Calculated properties

r²SCAN gives an O vacancy with added 2 H near the interface of amorphous Al2O3 on bixbyite In2O3(001) (7.3 Å into the bixbyite In2O3 from interface 1) (remark: one site in one model; one charge is only metastable; the passivant doesn't stay bonded at the defect; an unsure charge correction; the same calculation in HSE06 missed its lab check) a transition level above valence band of bixbyite In2O3 (+4/+3) of 1.71 eV.